DFT results

Compound	Space group	Theory	Result
YNiRhGa₂	#129	DFT (r2SCAN)	shear modulus 41.5 GPa; Young's modulus 112 GPa; Poisson ratio 0.35; density 7.74 g/cm³; hydrostatic bulk modulus 129 GPa; universal anisotropy index 0.25
Ba₂Au₃Ga₄Sn	#115	DFT (r2SCAN)	electrons per atom (filled shells, Ga 4p) 2.4; band centre from the Fermi level (filled shells, Ga 4p) -2.88 eV; electrons per atom (filled shells, Sn 5s) 1.4; band centre from the Fermi level (filled shells, Sn 5s) -7.43 eV; electrons per atom (filled shells, Sn 5p) 2.8; band centre from the Fermi level (filled shells, Sn 5p) -3.39 eV
TaV₂Al	#123	DFT (r2SCAN)	electrons per atom (filled shells, Ta 5d) 4.2; band centre from the Fermi level (filled shells, Ta 5d) -2.13 eV; electrons per atom (filled shells, V 3d) 3.9; band centre from the Fermi level (filled shells, V 3d) -1.76 eV; electrons per atom (filled shells, Al 3p) 2.5; band centre from the Fermi level (filled shells, Al 3p) -2.84 eV
Sm2OS2	P21/c	DFT (r2SCAN)	field gradient Vzz (O) -1.05 ×10²¹ V/m²; field gradient's asymmetry (O) 0.38; quadrupole coupling size (O) 0.650 MHz; highest NQR line (O) 0.190 MHz
double perovskite Ca₂InNbO₆	-	r²SCAN shifted to the HSE06 gap	refractive index at 589 nm (at 9° from c) 2.07; refractive index at 589 nm (nearly perpendicular to the bc plane) 2.09; refractive index at 589 nm (along b) 2.09
Er₂Co₃Si₅	#15	DFT (r2SCAN)	elastic constant (C44) 102 GPa; elastic constant (C55) 85.1 GPa; elastic constant (C66) 115 GPa; elastic constant (C15) 11.7 GPa; elastic constant (C25) 1.6 GPa; elastic constant (C35) 5.1 GPa
Sr₃GaAlSi₂	#44	DFT (r2SCAN)	bulk modulus 47 GPa
Y₃Au₇Sn₃	#176	DFT (r2SCAN)	bulk modulus 95 GPa